DFT results

Formula & Symmetry & Functional & DOS within ~0.2 eV of E_F [states/eV per atom] \\
\hline
AlHf₂ & I4/mcm, #140 & OFR2 & 1.022 \\